DFT results

Crystal & Space group & Method & Formation energy [eV/atom] \\
\hline
BaSrFe2O6 & P63mc & r²SCAN & -2.23 \\